Simulation summary

We ran MACE-MPA-0 (machine-learned potential) on hexagonal Ag₃Ni₂Ti₃ [P6̄2m] and found that its elastic constant C44 is 31.58 GPa, its Poisson's ratio (Hill average) is 0.350, its longitudinal speed of sound in a polycrystal is 4.589 km/s, its transverse speed of sound in a polycrystal is 2.202 km/s and its elastic Debye temperature is 295.1 K.